Computed values

- (001) BiLiF4 surface (I41/a), 5.6 Å film: hybrid DFT (HSE06) mean distance to the nearest neighbour 1.971 Å, distance between the film's outermost nuclei 4.499 Å, shortest distance between two atoms 1.872 Å
- Nb8W2Mo (C2/m), (001) surface, 12.2 Å film: DFT (PBEsol) mean distance to the nearest neighbour 2.673 Å, distance between the film's outermost nuclei 11.07 Å, shortest distance between two atoms 2.540 Å
- (101) Fe2ThGe2 surface (I4/mmm), 11.3 Å film: DFT (r2SCAN) mean distance to the nearest neighbour 2.511 Å, distance between the film's outermost nuclei 10.99 Å, shortest distance between two atoms 2.397 Å
- (100) Bi2NbCaO8 surface (Cmmm), 10.4 Å film: DFT (r2SCAN) mean distance to the nearest neighbour 2.038 Å, distance between the film's outermost nuclei 9.355 Å, shortest distance between two atoms 1.788 Å
- La2NiTiO6 (R-3), (11-20) surface, 11.1 Å film: hybrid DFT (HSE06) (remark: not the ground state) mean distance to the nearest neighbour 2.011 Å, distance between the film's outermost nuclei 10.26 Å, shortest distance between two atoms 1.812 Å
- (100) Mo3Ti4 surface (C2/m), 9.5 Å film: DFT (r2SCAN) mean distance to the nearest neighbour 2.622 Å, distance between the film's outermost nuclei 8.564 Å, shortest distance between two atoms 2.519 Å
- CdZn2S2Se (R3m), (11-20) surface, 3.9 Å film: hybrid DFT (HSE06) mean distance to the nearest neighbour 2.317 Å, distance between the film's outermost nuclei 2.806 Å, shortest distance between two atoms 2.254 Å
- (100) CdLiCsTe2 surface (I-4m2), 9.2 Å film: hybrid DFT (HSE06) mean distance to the nearest neighbour 2.966 Å, distance between the film's outermost nuclei 10.57 Å, shortest distance between two atoms 2.602 Å
- (100) Ta2Ge surface (Pnma), 10.2 Å film: DFT (r2SCAN) mean distance to the nearest neighbour 2.605 Å, distance between the film's outermost nuclei 8.884 Å, shortest distance between two atoms 2.525 Å
- LaIr2GeP (P4/nmm), (100) surface, 8.3 Å film: DFT (r2SCAN) mean distance to the nearest neighbour 2.540 Å, distance between the film's outermost nuclei 6.695 Å, shortest distance between two atoms 2.318 Å
- (11-20) Al3Ag3Co surface (R3m), 4.3 Å film: DFT (r2SCAN) (remark: doubtful: the cells may differ in a second way, such as a distortion that only some of them made, so their differences needn't come from the stated change) mean distance to the nearest neighbour 2.528 Å
- (010) SnGeBi2Se5 surface (Cm), 5.8 Å film: hybrid DFT (HSE06) mean distance to the nearest neighbour 2.625 Å, distance between the film's outermost nuclei 3.070 Å, shortest distance between two atoms 2.504 Å
- 1T-PtSe2 (P-3m1), sheet, 4 layers: rev-vdW-DF2 mean distance to the nearest neighbour 2.533 Å
- (11-20) Cu2Ag3 surface (R-3m), 11.1 Å film: DFT (r2SCAN) mean distance to the nearest neighbour 2.568 Å, distance between the film's outermost nuclei 10.22 Å, shortest distance between two atoms 2.372 Å
- PdRh4, (001)-cut slab, about 14 Å thick ({110} on the underlying cubic axes), with Ir for the outermost Rh: DFT (PBEsol) mean distance to the nearest neighbour 2.599 Å, height between the outermost atoms 11.90 Å, distance from a replaced site to the nearest atom of the rest of the film 2.550 Å
- (10-10) CuMgP surface (P-62m), 5.4 Å film: DFT (r2SCAN) mean distance to the nearest neighbour 2.419 Å, distance between the film's outermost nuclei 4.264 Å, shortest distance between two atoms 2.315 Å